Calculated properties

When Ru_i diffusion in monoclinic HfO2 (+1 charge state, unpaired electrons: 1) is calculated with RPA+ on HSE06's orbitals (remark: this method missed its lab check), the migration barrier (within the (1 0 0) plane) is 3.49 eV.

We ran r²SCAN+U on the (11-23) surface of Na2Mn3Cl8 (R-3m) (ending in 0.5 Cl (out of 2 Cl) over half a plane of Mn, 1.5 Cl (out of 2 Cl) and Cl) and found that its filled surface states above valence top is 0.37 eV and its tensile surface stress averaged over directions is 0.2 N/m.